amorphous ternary oxide containing gallium and zinc in a mole ratio of 5 to 1, O atom (bonded to 2 Ga and 1 Zn at 1.81 to 1.93 Å), quenched sample no. 8, free of defects by HSE06 on r2SCAN geometries (remark: such values missed their lab check; a learned potential made the glass) → nuclear quadrupole coupling constant C_Q of ¹⁷O 5.84 MHz